Calculations on C15 TaV2 in Fd-3m (-0.8% biaxial strain in the (111) plane) with PET-MAD-S 1.6 (machine-learned potential) yield an E$_{strained}$ − E$_{unstrained}$ of 1.724 meV atom⁻¹ and an average in-plane stress (σ$_{xx}$ + σ$_{yy}$)/2 (tensile > 0) of -2.341 GPa.
With optB86b-vdW, we obtain for InGeSbSe$_4$ in R3m, #160 (+6.75% shear strain between [11-20] and [0001]) an E$_{strained}$ − E$_{unstrained}$ of 6.817 meV atom⁻¹ and a shear component of the stress tensor of 1.271 GPa.
With rigid-ion Morse (force field), we obtain for 9R-BaSiO$_3$ (-1.2% biaxial strain in the (11-20) plane) an E$_{strained}$ − E$_{unstrained}$ of 3.499 meV atom⁻¹ and an average in-plane stress (σ$_{xx}$ + σ$_{yy}$)/2 (tensile > 0) of -3.847 GPa.
With r2SCAN+D3(BJ), we obtain for SnPtS$_2$Te$_2$ in P2/m, #10 (-2.4% uniaxial strain along [100]) an E$_{strained}$ − E$_{unstrained}$ of 0.982 meV atom⁻¹ and a stress along the uniaxial loading direction (positive for tension) of -0.493 GPa.
With bond-order (force field), we obtain for SC16 GaAs in Pa$\bar{3}$, #205 (+2.25% biaxial strain in the (111) plane) an E$_{strained}$ − E$_{unstrained}$ of -1.859 meV atom⁻¹ and an average in-plane stress (σ$_{xx}$ + σ$_{yy}$)/2 (tensile > 0) of 1.476 GPa.
Calculations on GaPOS$_3$ in P1, #1 (+2.4% uniaxial strain along [001], other dimensions held) with PBEsol yield an E$_{strained}$ − E$_{unstrained}$ of 1.650 meV atom⁻¹ and a stress along the uniaxial loading direction (positive for tension) of 1.065 GPa.
Calculations on ordered Mg$_{0.5}$Hg$_{0.5}$Se in P$\bar{4}$m2, #115 (+3.6% biaxial strain in the (001) plane) with PBEsol yield an E$_{strained}$ − E$_{unstrained}$ of 8.355 meV atom⁻¹ and an average in-plane stress (σ$_{xx}$ + σ$_{yy}$)/2 (tensile > 0) of 1.334 GPa.
With BEEF-vdW, we obtain for KAuSe$_2$ in P4/mbm, #127 (-3% biaxial strain in the (100) plane, other dimensions held) an E$_{strained}$ − E$_{unstrained}$ of 11.74 meV atom⁻¹ and an average in-plane stress (σ$_{xx}$ + σ$_{yy}$)/2 (tensile > 0) of -2.208 GPa.
With r2SCAN, we obtain for FeSi-type RuSi in P213 (-3% biaxial strain in the (111) plane, other dimensions held) an E$_{strained}$ − E$_{unstrained}$ of 44.44 meV atom⁻¹ and an average in-plane stress (σ$_{xx}$ + σ$_{yy}$)/2 (tensile > 0) of -19.36 GPa.
Calculations on TiV$_2$MoO$_6$ in R3, #146 (+2.4% biaxial strain in the (11-20) plane, other dimensions held) with PET-OMat-S (machine-learned potential) yield an E$_{strained}$ − E$_{unstrained}$ of 12.49 meV atom⁻¹ and an average in-plane stress (σ$_{xx}$ + σ$_{yy}$)/2 (tensile > 0) of 7.546 GPa.
With HISS, we obtain for Al$_5$P$_3$BiSb in R3m, #160 (+1.8% shear strain between [1-100] and [0001]) an E$_{strained}$ − E$_{unstrained}$ of 0.876 meV atom⁻¹ and a shear component of the stress tensor of 0.646 GPa.
With PET-MAD-S 1.6 (machine-learned potential), we obtain for B$_7$NP$_6$ in I$\bar{4}$m2, #119 (-1.2% uniaxial strain along [001]) an E$_{strained}$ − E$_{unstrained}$ of 1.705 meV atom⁻¹ and a stress along the uniaxial loading direction (positive for tension) of -4.069 GPa.
Calculations on Cd3HgSb4As4 in R3m (+3% biaxial strain in the (0001) plane) with HSE06 (remark: doubtful) yield an E$_{strained}$ − E$_{unstrained}$ of 9.798 meV atom⁻¹.
Calculations on C in Fd-3m (+4.5% shear strain between [110] and [001]) with PBEsol yield an E$_{strained}$ − E$_{unstrained}$ of 20.36 meV atom⁻¹ and a shear component of the stress tensor of 25.77 GPa.
Calculations on zinc-blende HgSe (-0.5% uniaxial strain along [111]) with Stillinger-Weber (force field) yield an E$_{strained}$ − E$_{unstrained}$ of 0.131 meV atom⁻¹ and a stress along the uniaxial loading direction (positive for tension) of -0.297 GPa.
With GFN1-xTB (tight binding), we obtain for r-BN (+1% biaxial strain in the (0001) plane) an E$_{strained}$ − E$_{unstrained}$ of 6.031 meV atom⁻¹ and an average in-plane stress (σ$_{xx}$ + σ$_{yy}$)/2 (tensile > 0) of 10.22 GPa.